First-principles data

With PBEsol+DMFT, we obtain for orthorhombic TiS<sub>3</sub> [#63] ((010) biaxial strain, ε = -1.5%) a long-time d-shell moment in the paramagnet (maximum over sites) of 0.042 μB and a maximum short-time (τ = 0) d-shell moment of 1.488 μB.